{"formula": "NdBi2O4Cl", "sg": "P4/mmm, #123", "xc": "HSE06", "remark": "4f levels left out", "calculated smallest direct gap [eV]": 2.79}